Crystal  Space group  System  Method  Volume [Å³ per atom]
GaBAs2  P3m1, no. 156  -1.2% isotropic strain within the (0001) plane  DFT (r2SCAN)  17.7
BaKSb  F-43m, no. 216  -  r²SCAN-L  46.0
In4N3P  P3m1, no. 156  -  r²SCAN-L  18.0
SnIr3Ti3Li3Si2  Imm2, no. 44  +0.75% isotropic strain within the (100) plane  r²SCAN+D3(BJ)-ATM+SOC  13.9